| formula | functional | result |
|---|---|---|
| CO adsorbed on Mo(111) | rev-vdW-DF2 | nearest-neighbour C_ads–Mo_surf distance 2.12 angstrom; nearest-neighbour O_ads–Mo_surf distance 2.09 angstrom; d_C–O of the adsorbed species 1.29 angstrom |
| Mo2N(001) slab (β phase, Mo/N termination) with CH2C(C)CH2 adsorbed | rev-vdW-DF2 | nearest-neighbour C_ads–Mo_surf distance 2.15 angstrom; maximum C-C bond length within the adsorbate 1.46 angstrom; d_C–H of the adsorbed species 1.09 angstrom |